Computed values

Calculations on Ga2Si2O7 (space group P21/c) with DFT-HSE06 yield a theoretical direct band gap of 5.84 eV.
With DFT-r2SCAN, we obtain for AgSc₂Te (space group Cmcm) a magnetic moment per atom of 0.00 Bohr magnetons per atom.
With DFT-r2SCAN, we obtain for CFe₂GaY (space group Cmcm) an elongation of the Wulff polyhedron of 1.09, a Wulff shape flatness of 1.056, a Wulff-shape surface energy Σγ_hkl A_hkl/ΣA_hkl of 1.75 J m⁻², a formation energy at a particle size of 5 nm of -0.100 eV per atom and a degree of sphericity of the equilibrium crystal habit of 0.93.
Calculations on Li₄Se₈Sn₃ (space group C2/m) with DFT-r2SCAN yield an average volume per atom of 22.4 Å³ per atom.
With r²SCAN+U, we obtain for Ba₂CrMoO₆ (space group I4/mmm) a bulk modulus B0 of 169 GPa.
Calculations on Ag₂BeSe₄Si (space group I-4) with DFT-HSE06 yield a theoretical direct band gap of 2.48 eV and a theoretical band gap including spin-orbit coupling of 2.43 eV.
With DFT-r2SCAN, we obtain for interstitial Cl (Clᵢ) in fluorite-type GdH₂ a Cl–host binding energy for a single guest atom of 0.97 eV, an effective volume of one added chlorine atom of 17.3 Å3 and a change in the cell's net magnetic moment due to a single chlorine interstitial of 0.00 μB.
With DFT-HSE06, we obtain for MgO₃Sb (space group R3) a theoretical direct band gap of 3.11 eV and a theoretical band gap including spin-orbit coupling of 3.00 eV.
Calculations on As₂CaPt₂Zr (space group P6₃/mmc) with DFT-r2SCAN yield a bulk modulus B0 of 109 GPa.
Calculations on the (001) surface plane of Ag₂HgSe₃SnTe (space group Cm) with DFT-r2SCAN yield a surface energy γ of 0.21 J m⁻².
With DFT-r2SCAN, we obtain for Er3AlN (space group Pm-3m) (remark: 4f moments left out) a magnetic moment per atom of 0.00 Bohr magnetons per atom.
Calculations on Sr2Ca2Bi2O (space group I4/mmm) with DFT-HSE06 yield a theoretical direct band gap of 1.48 eV, a theoretical band gap including spin-orbit coupling of 0.78 eV, a crystallographic density Dx of 5.69 g/cm³ and an energy relative to competing phases of -49 meV per atom.
Calculations on the (-111) surface plane of Ba₈N₂₄SeW₇ (space group P1) with DFT-r2SCAN (remark: may be polar) yield a surface energy γ of 0.45 J m⁻².
Calculations on post-perovskite IrNaO₃ with r²SCAN+rVV10 (remark: the magnetic order is undecided) yield a max. atomic moment of 0.06 μB, a magnetization of 0.03 T, a spin polarization ratio at the Fermi energy (absolute value) of 7 % and an energy gain of the FM state over the most stable alternative spin configuration of 0.0 meV per magnetic atom.
With DFT-r2SCAN, we obtain for the (10-17) surface plane of CSc₂ (space group R-3m) a surface energy γ of 1.26 J m⁻².
With DFT-HSE06, we obtain for YAl7N8 (space group Cm) a crystallographic density Dx of 3.60 g/cm³ and an energy relative to competing phases of 150 meV per atom.
Calculations on AlN₃Sc₄ (space group P6₃/mmc) with DFT-HSE06 yield a theoretical band gap of 0.00 eV.
Calculations on SrPd2Zn2 (space group I4/mmm) with DFT-r2SCAN yield a ΔHf of -0.56 eV per atom.
With DFT-HSE06, we obtain for HfN₂Zn (space group Pna2₁) a theoretical direct band gap of 4.30 eV.
With DFT-r2SCAN, we obtain for In₁₈N₁₇SeTi₃₆ (space group P-3m1) (no spin) an average volume per atom of 14.6 Å³ per atom.
Calculations on rocksalt PbTe (space group Fm-3m) with RPBE yield an Ead of H using RPBE of 1.45 eV.
With r²SCAN+DMFT at 600 K, paramagnetic, we obtain for Mg₃O₆Ru (space group R-3) (double counting: following, kelvin: 600) a DMFT bandgap Eg in the PM phase of 0.0 eV, a largest long-lived local moment of the paramagnet along a single axis from dynamical mean-field theory of 2.00 μB and a maximum instantaneous local moment along a single axis (DMFT) of 2.43 μB.
Calculations on CuTi₂ (space group I4/mmm) with DFT-r2SCAN yield a magnetic moment per atom of 0.00 Bohr magnetons per atom.
With DFT-r2SCAN, we obtain for Al₂₄MnO₄₈Y₇ (space group P1) an average volume per atom of 10.6 Å³ per atom.